Simulation summary

According to TPSSh, rhombohedral Ba6MoWO12 (R-3, #148) (remark: doubtful: it includes the strain energy of another functional's geometry) has an energy of mixing ΔE_mix (reference states: Ba3MoO6 and Ba3WO6, both in space group R-3) of 1.006 meV atom⁻¹.